formula & symmetry & theory & remark & energy of formation [eV/atom] & experimental value \\
\hline
ScSbSe3 & R3m & r2SCAN+rVV10 & - & -1.10 & - \\
RbAlO2 & I-42d & PBEsol & - & -2.57 & - \\
Ag2InBSe4 & I-4 & PBEsol & - & -0.21 & - \\
NiPdZn10 & Imm2 & HSE06 & - & -0.21 & - \\
Ca6PdAu5 & Cmmm & r2SCAN & - & -0.80 & - \\
GaAlBAs3 & Imm2 & LDA & doubtful: it includes the strain energy of another functional's geometry & -0.09 & - \\
Au4Ag3CdIn & Cm & r2SCAN+rVV10 & doubtful: it includes the strain energy of another functional's geometry & -0.14 & - \\
SiSe2 & P21/c & rVV10 & - & -0.36 & SiSe2 (phase not stated): formation enthalpy = -177.6 kJ/mol (single crystal, 298.15 K, fluorine combustion calorimetry) \\
Ti4Ir4SiGe3 & Pm & r2SCAN+D3(BJ) & doubtful: it includes the strain energy of another functional's geometry & -0.88 & - \\
ScSeCl & Pmmn & rVV10 & - & -1.97 & - \\
ZrTi2Pd4Sb4 & I-42m & LDA & doubtful: it includes the strain energy of another functional's geometry & -0.61 & - \\
Ba2LuScAu2Te6 & C2/m & LDA & doubtful: it includes the strain energy of another functional's geometry & -1.17 & - \\